HSE06 (partly with r²SCAN force constants) + T-matrix and Boltzmann transport predicts that Sb_Ga in As1 Ga1 (defect charge +1, spin moment 1 μB, phonon-electron scattering not included) (remark: the same calculation in r2SCAN missed its lab check on dopants that give free carriers; the defect's scattering is probably a little low; leaves out scattering by the defect's spin or reorientation; from a small supercell, whose images affect the defect strongly) has a lattice thermal conductivity at 300 K for a defect concentration of 1 × 10¹⁷ cm⁻³ of 45.9 W/m·K, a lattice thermal conductivity κL (300 K, 1e18 defects/cm³) of 44.1 W/m·K, a phonon thermal conductivity at 300 K and a defect density of 1 × 10¹⁹ cm⁻³ of 36.2 W/m·K, a lattice thermal conductivity at 300 K for a defect concentration of 1 × 10²⁰ cm⁻³ of 21.0 W/m·K and a 300 K lattice thermal conductivity at a defect density of 1E21 cm-3 of 7.65 W/m·K.